Simulation summary

Task: estimate the the study of a defect (r²SCAN, against HSE06's band edges) result for Fe on Al's site in AlTaO4 (space group C2/m).
Answer: defect formation energy for a midgap Fermi level, minimized over the allowed atomic chemical potentials 0.44 eV

Task: estimate the the study of a defect (r²SCAN, against HSE06's band edges) result for the point defect P_Si in open-framework Si (Si24).
Answer: defect formation energy for a midgap Fermi level, minimized over the allowed atomic chemical potentials 0.23 eV and defect formation energy E_f (most stable site, E_F at mid-gap, growth conditions favoring the defect) 0.23 eV

Q: What does the study of a defect (r²SCAN, against HSE06's band edges) give for the point defect Cu_Mg in Mg₂N₃P (space group Cmc2₁)?
A: The defect formation energy for a midgap Fermi level, minimized over the allowed atomic chemical potentials is 1.37 eV.

Task: estimate the the study of a defect (r²SCAN+rVV10, against HSE06's band edges) result for the point defect Ru_W in F₂O₂W (space group Pmc2₁).
Answer: defect formation energy for a midgap Fermi level, minimized over the allowed atomic chemical potentials 2.59 eV

Q: What does the study of a defect (r²SCAN, against HSE06's band edges) give for the point defect Sc_Pd in tetragonal PdS?
A: The defect formation energy for a midgap Fermi level, minimized over the allowed atomic chemical potentials is 0.08 eV.

Task: estimate the the study of a defect (r²SCAN, against HSE06's band edges) result for the point defect Hᵢ in O₁₀Sr₄Ti₃ (space group I4/mmm).
Answer: defect formation energy for a midgap Fermi level, minimized over the allowed atomic chemical potentials 0.24 eV

Q: What does the study of a defect (r²SCAN, against HSE06's band edges) give for the point defect Fᵢ in O₃ScY (space group Ibca)?
A: The defect formation energy for a midgap Fermi level, minimized over the allowed atomic chemical potentials is 0.19 eV and the formation energy of interstitial F at mid-gap, referenced to elemental F is -3.30 eV.

Q: What does the study of a defect (r²SCAN, against HSE06's band edges) give for Cu on Mg's site in MgHgSi2As4 (space group I-4)?
A: The defect formation energy for a midgap Fermi level, minimized over the allowed atomic chemical potentials is 0.28 eV and the defect formation energy E_f (most stable site, E_F at mid-gap, growth conditions favoring the defect) is 0.28 eV.

Q: What does the study of a defect (r²SCAN, against HSE06's band edges) give for the point defect Niᵢ in orthorhombic CaO₃Ti?
A: The defect formation energy for a midgap Fermi level, minimized over the allowed atomic chemical potentials is 1.26 eV and the interstitial formation energy at mid-gap (elemental reference) is 1.26 eV.

Task: estimate the the study of a defect (r²SCAN, against HSE06's band edges, with one trapped carrier's self-interaction removed) result for the point defect Ca_In in bixbyite In₂O₃ (space group Ia-3).
Answer: defect formation energy for a midgap Fermi level, minimized over the allowed atomic chemical potentials 1.64 eV

Task: estimate the the study of a defect (r²SCAN+rVV10, against HSE06's band edges) result for Fe on P's site in PNF2 (space group Cmc21).
Answer: defect formation energy for a midgap Fermi level, minimized over the allowed atomic chemical potentials 6.38 eV

Task: estimate the the study of a defect (r²SCAN, against HSE06's band edges) result for the point defect Pᵢ in Ba₂O₃Zn (space group C2/c).
Answer: defect formation energy for a midgap Fermi level, minimized over the allowed atomic chemical potentials 5.37 eV

Q: What does the study of a defect (r²SCAN, against HSE06's band edges) give for the point defect Hᵢ in CdCu₂S₄Si (space group Pmn2₁)?
A: The defect formation energy for a midgap Fermi level, minimized over the allowed atomic chemical potentials is 2.01 eV.

Q: What does the study of a defect (r²SCAN+rVV10, against HSE06's band edges) give for Ca on In's site in zinc-blende InAs (space group F-43m)?
A: The defect formation energy for a midgap Fermi level, minimized over the allowed atomic chemical potentials is 1.78 eV.

Task: estimate the the study of a defect (r²SCAN+rVV10, against HSE06's band edges) result for P on Se's site in Zn2TeSe (space group R3m).
Answer: defect formation energy for a midgap Fermi level, minimized over the allowed atomic chemical potentials 0.01 eV and defect formation energy E_f (most stable site, E_F at mid-gap, growth conditions favoring the defect) 0.01 eV

Q: What does the study of a defect (r²SCAN+rVV10, against HSE06's band edges) give for the point defect Niᵢ in As₄HgIn₄Se (space group R3m)?
A: The defect formation energy for a midgap Fermi level, minimized over the allowed atomic chemical potentials is 1.95 eV and the interstitial formation energy at mid-gap (elemental reference) is 1.05 eV.